the conversion of adsorbed CH2CNCH and adsorbed oxygen into adsorbed CH2CNC and adsorbed OH on Ir(111) was studied in r2SCAN+rVV10//rev-vdW-DF2 (remark: not checked against measurements), where its Δ_rE for separately adsorbed species equals 0.22 eV.
gaseous Zn(SMe)2 (name: bis(methanethiolato)zinc) was studied in binary-encounter-Bethe (BEB) theory on Hartree-Fock orbitals with an ωB97M-V threshold (remark: not checked against measurements), where its σ_max (total electron-impact ionization) equals 16.1 Å² and its electron energy at which the ionization cross section peaks equals 67 eV.
Within B2GP-PLYP-D3(BJ)//ωB97X-D3(BJ), the reaction P(NH2)3(g) → P(NH2)2(g) + NH2(g) (remark: not checked against measurements) is found to have a BDE at 0 K of 3.43 eV.
The reaction SiH2CH3* + H* → SiH2* + CH4(g) (elimination from an adsorbed fragment; the group's CH3 leaves with the other site's H) at two bonded surface atoms (Si-SiH2CH3 and Si-H) on otherwise hydrogen-covered (110) surface of silicon (1.25 nm² cell) was studied in transition-state theory on rev-vdW-DF2//r2SCAN+rVV10 (remark: not checked against measurements), where its log₁₀(k/s⁻¹) for barrier crossing at 400 °C equals -6.1, its log₁₀(k/s⁻¹) for barrier crossing at 600 °C equals -1.5, its log₁₀(k/s⁻¹) for barrier crossing at 800 °C equals 1.3 and its log₁₀(k/s⁻¹) for barrier crossing at 1000 °C equals 3.3.
Ti-doped InGaZnO4 (R3m, 11.1% of In sites substituted, 1.4×10²¹ cm⁻³) (crystal with Ga and Zn in separate layers, periodic array of neutral dopants, at the undoped r2SCAN lattice, no spin-orbit coupling) was studied in TASK on r2SCAN geometries (remark: not checked against measurements; dopant states pin the Fermi level, so the carrier count is an estimate), where its mean energy of the second-lowest majority-spin Ti d level in the conduction band (above the valence band edge) equals 4.25 eV, its bottom of the second-lowest majority-spin Ti d level in the conduction band (above the valence band edge) equals 4.20 eV, its top of the second-lowest majority-spin Ti d level in the conduction band (above the valence band edge) equals 4.29 eV, its filling of the second-lowest majority-spin Ti d level in the conduction band equals 0.0 % and its share on Ti of the second-lowest majority-spin Ti d level in the conduction band equals 85 %.
Within r2SCAN+rVV10, the reaction MoO2Cl2 → MoO2Cl* + Cl* at a full inhibitor layer of trichloro(propyl)silane (bound by Si(nPr)Cl3 → SiC3H7* + 3 Cl*; 2.0 per nm²), less one molecule per cell, on bare Mo(110) (1.54 nm² cell) (remark: not checked against measurements; an unconfirmed saddle; the inhibitors move aside, over an unknown barrier; the reference layer relaxed to a lower form) is found to have an E_TS relative to the separated reactants of -4.06 eV and an energy barrier with respect to the adsorbed state of 0.18 eV.
Within transition-state theory on optB88-vdW//r2SCAN+rVV10, the reaction tBuCOOH → O2CtBu* + H* (by O-H scission; tBuCOOH = pivalic acid) on bare Cu(111) surface (0.88 nm² cell, gas at 10 Pa) (remark: r2SCAN+rVV10 missed its lab check on sticking probabilities; assumes that the H is carried off) is found to have a base-10 logarithm of the per-site net rate in s⁻¹ at 150 °C, assuming no competing reactions of 1.0, a base-10 logarithm of the per-site net rate in s⁻¹ at 250 °C, assuming no competing reactions of 0.8, a base-10 logarithm of the per-site net rate in s⁻¹ at 350 °C, assuming no competing reactions of 0.7 and a base-10 logarithm of the per-site net rate in s⁻¹ at 450 °C, assuming no competing reactions of 0.7.
Mg at the Hf position in monoclinic hafnium oxide (net spin 0 μB at charge 0 and 1 μB at charge -1) was studied in HSE06 (remark: one charge is never the lowest (negative U)), where its ε(-1/0) − E_v equals 1.63 eV and its E_c − ε(-1/0) equals 4.09 eV.